Simulation summary

r2SCAN+rVV10 gives melt-quenched amorphous Zn₀.₇₁Ga₀.₁₅In₀.₁₄O₁.₁₄₅ (remark: a learned potential made the glass; this method failed its lab check; its conductivities tend to be low) an AF thermal conductivity at 100 K of 0.465 W/mK, an AF thermal conductivity at 150 K of 0.589 W/mK, an AF thermal conductivity at 200 K of 0.669 W/mK, an AF thermal conductivity at 250 K of 0.723 W/mK, an AF thermal conductivity at 400 K of 0.804 W/mK and an AF thermal conductivity at 500 K of 0.827 W/mK.
r2SCAN+rVV10 predicts that melt-quenched amorphous Ge₃₆Se₂₅As₂₀Te₁₉ (remark: a learned potential made the glass; this method failed its lab check; its conductivities tend to be low) has an AF thermal conductivity at 600 K of 0.160 W/mK.
r2SCAN+rVV10 gives melt-quenched amorphous Te₇₁Ge₂₉ (remark: a learned potential made the glass; this method failed its lab check; its conductivities tend to be low) an AF thermal conductivity at 100 K of 0.124 W/mK, an AF thermal conductivity at 150 K of 0.128 W/mK, an AF thermal conductivity at 200 K of 0.130 W/mK, an AF thermal conductivity at 250 K of 0.130 W/mK, an AF thermal conductivity at 400 K of 0.131 W/mK and an AF thermal conductivity at 500 K of 0.131 W/mK.
r2SCAN+rVV10 predicts that melt-quenched amorphous SiO₂-Al₂O₃-TiO₂ (25 mol% Al₂O₃ and 12.5 mol% TiO₂, balance SiO₂) (remark: a learned potential made the glass; this method failed its lab check; its conductivities tend to be low) has an AF thermal conductivity at 100 K of 0.473 W/mK, an AF thermal conductivity at 150 K of 0.682 W/mK, an AF thermal conductivity at 200 K of 0.832 W/mK, an AF thermal conductivity at 250 K of 0.941 W/mK, an AF thermal conductivity at 400 K of 1.13 W/mK and an AF thermal conductivity at 500 K of 1.20 W/mK.
r2SCAN+rVV10 predicts that amorphous Ge25As14Te33Se28 (remark: a learned potential made the glass; this method failed its lab check; its conductivities tend to be low) has an AF thermal conductivity at 100 K of 0.122 W/mK, an AF thermal conductivity at 150 K of 0.128 W/mK, an AF thermal conductivity at 200 K of 0.130 W/mK, an AF thermal conductivity at 250 K of 0.132 W/mK, an AF thermal conductivity at 400 K of 0.133 W/mK and an AF thermal conductivity at 500 K of 0.133 W/mK.
r2SCAN+rVV10 gives melt-quenched amorphous SnO₂-ZnO-Ga₂O₃-ZrO₂ (23.3 mol% ZnO, 15.6 mol% ZrO₂ and 11.1 mol% Ga₂O₃, balance SnO₂) (remark: a learned potential made the glass; this method failed its lab check; its conductivities tend to be low) an AF thermal conductivity at 100 K of 0.465 W/mK, an AF thermal conductivity at 150 K of 0.632 W/mK, an AF thermal conductivity at 200 K of 0.748 W/mK, an AF thermal conductivity at 250 K of 0.828 W/mK, an AF thermal conductivity at 400 K of 0.954 W/mK and an AF thermal conductivity at 500 K of 0.993 W/mK.
r2SCAN+rVV10 gives amorphous In46Al35Sn11Zn8 oxide (remark: a learned potential made the glass; this method failed its lab check; its conductivities tend to be low) an AF thermal conductivity at 100 K of 0.409 W/mK, an AF thermal conductivity at 150 K of 0.555 W/mK, an AF thermal conductivity at 200 K of 0.661 W/mK, an AF thermal conductivity at 250 K of 0.736 W/mK, an AF thermal conductivity at 400 K of 0.856 W/mK and an AF thermal conductivity at 500 K of 0.893 W/mK.
r2SCAN+rVV10 predicts that amorphous Ge23In6Se71 (remark: a learned potential made the glass; this method failed its lab check; its conductivities tend to be low) has an AF thermal conductivity at 100 K of 0.125 W/mK, an AF thermal conductivity at 150 K of 0.133 W/mK, an AF thermal conductivity at 200 K of 0.137 W/mK, an AF thermal conductivity at 250 K of 0.139 W/mK, an AF thermal conductivity at 400 K of 0.141 W/mK and an AF thermal conductivity at 500 K of 0.142 W/mK.
r2SCAN+rVV10 gives melt-quenched amorphous Si₀.₆₇H₀.₃₃ (mass density 2.074 g cm⁻³) (remark: a learned potential made the glass; this method failed its lab check; its conductivities tend to be low) an AF thermal conductivity at 100 K of 0.340 W/mK, an AF thermal conductivity at 150 K of 0.433 W/mK, an AF thermal conductivity at 200 K of 0.490 W/mK, an AF thermal conductivity at 250 K of 0.526 W/mK, an AF thermal conductivity at 400 K of 0.579 W/mK and an AF thermal conductivity at 500 K of 0.594 W/mK.
r2SCAN+rVV10 predicts that melt-quenched amorphous Si₆₈C₂₂O₁₀ (mass density 2.239 g cm⁻³) (remark: a learned potential made the glass; this method failed its lab check; its conductivities tend to be low) has an AF thermal conductivity at 600 K of 0.752 W/mK.
r2SCAN+rVV10 gives melt-quenched amorphous Se₆₂Ge₂₈S₁₀ (remark: a learned potential made the glass; this method failed its lab check; its conductivities tend to be low) an AF thermal conductivity at 100 K of 0.122 W/mK, an AF thermal conductivity at 150 K of 0.131 W/mK, an AF thermal conductivity at 200 K of 0.135 W/mK, an AF thermal conductivity at 250 K of 0.137 W/mK, an AF thermal conductivity at 400 K of 0.139 W/mK and an AF thermal conductivity at 500 K of 0.140 W/mK.
r2SCAN+rVV10 gives melt-quenched amorphous Sb₀.₅Te₀.₂₅Se₀.₂₅ (remark: a learned potential made the glass; this method failed its lab check; its conductivities tend to be low) an AF thermal conductivity at 600 K of 0.163 W/mK.
r2SCAN+rVV10 gives melt-quenched amorphous In₀.₄₄Ga₀.₂₈Zn₀.₂₈O₁.₃₆ (remark: a learned potential made the glass; this method failed its lab check; its conductivities tend to be low) an AF thermal conductivity at 600 K of 0.890 W/mK.
r2SCAN+rVV10 predicts that melt-quenched amorphous Se₅₇Ge₃₅Sb₈ (remark: a learned potential made the glass; this method failed its lab check; its conductivities tend to be low) has an AF thermal conductivity at 600 K of 0.171 W/mK.
r2SCAN+rVV10 gives amorphous Si70N19H11 at 2.304 g/cm³ (remark: a learned potential made the glass; this method failed its lab check; its conductivities tend to be low) an AF thermal conductivity at 600 K of 0.777 W/mK.
r2SCAN+rVV10 gives melt-quenched amorphous Se₅₉Si₄₁ (remark: a learned potential made the glass; this method failed its lab check; its conductivities tend to be low) an AF thermal conductivity at 600 K of 0.191 W/mK.
r2SCAN+rVV10 gives amorphous Si85Sr15 oxynitride with 52% N (remark: a learned potential made the glass; this method failed its lab check; its conductivities tend to be low) an AF thermal conductivity at 600 K of 1.12 W/mK.
r2SCAN+rVV10 gives melt-quenched amorphous Se₄₁Te₃₃As₂₆ (remark: a learned potential made the glass; this method failed its lab check; its conductivities tend to be low) an AF thermal conductivity at 100 K of 0.128 W/mK, an AF thermal conductivity at 150 K of 0.134 W/mK, an AF thermal conductivity at 200 K of 0.136 W/mK, an AF thermal conductivity at 250 K of 0.137 W/mK, an AF thermal conductivity at 400 K of 0.138 W/mK and an AF thermal conductivity at 500 K of 0.138 W/mK.
r2SCAN+rVV10 gives amorphous Hf75Nb25 oxide (remark: a learned potential made the glass; this method failed its lab check; its conductivities tend to be low) an AF thermal conductivity at 600 K of 0.998 W/mK.
r2SCAN+rVV10 gives melt-quenched amorphous Se₄₂Ge₃₁Sb₁₆As₁₁ (remark: a learned potential made the glass; this method failed its lab check; its conductivities tend to be low) an AF thermal conductivity at 600 K of 0.173 W/mK.
r2SCAN+rVV10 predicts that melt-quenched amorphous Al₂O₃-MgO-ZrO₂ (30.7 mol% MgO and 23.4 mol% ZrO₂, balance Al₂O₃) (remark: a learned potential made the glass; this method failed its lab check; its conductivities tend to be low) has an AF thermal conductivity at 600 K of 1.62 W/mK.
r2SCAN+rVV10 gives amorphous Sn80Hf20 oxide (remark: a learned potential made the glass; this method failed its lab check; its conductivities tend to be low) an AF thermal conductivity at 600 K of 0.936 W/mK.
r2SCAN+rVV10 gives melt-quenched amorphous Sn₀.₅₂In₀.₄₈O₁.₇₆ (remark: a learned potential made the glass; this method failed its lab check; its conductivities tend to be low) an AF thermal conductivity at 100 K of 0.436 W/mK, an AF thermal conductivity at 150 K of 0.578 W/mK, an AF thermal conductivity at 200 K of 0.678 W/mK, an AF thermal conductivity at 250 K of 0.748 W/mK, an AF thermal conductivity at 400 K of 0.857 W/mK and an AF thermal conductivity at 500 K of 0.890 W/mK.
r2SCAN+rVV10 gives amorphous C54H37Si9 at 2.378 g/cm³ (remark: a learned potential made the glass; the glass is under strong stress; this method failed its lab check; its conductivities tend to be low) an AF thermal conductivity at 100 K of 0.389 W/mK, an AF thermal conductivity at 150 K of 0.632 W/mK, an AF thermal conductivity at 200 K of 0.830 W/mK, an AF thermal conductivity at 250 K of 0.988 W/mK, an AF thermal conductivity at 400 K of 1.29 W/mK and an AF thermal conductivity at 500 K of 1.41 W/mK.